First-principles data

compound	symmetry	method	V/N [Å³ per atom]
ordered MgSe0.5Te0.5	I-42d, #122	vdW-DF	31.8
CaZnSi (calcium zinc silicide)	P63/mmc, #194	optB88-vdW	21.1